Simulation summary

Task: estimate the r2SCAN+rVV10 result for Cs2Y2PaSe6 (C2/m).
Answer: one-dimensional r.m.s. amplitude of vibration of cesium atoms at 298 K 0.152 Å, one-dimensional r.m.s. amplitude of vibration of yttrium atoms at 298 K 0.103 Å, one-dimensional r.m.s. amplitude of vibration of protactinium atoms at 298 K 0.096 Å and one-dimensional r.m.s. amplitude of vibration of selenium atoms at 298 K 0.107 Å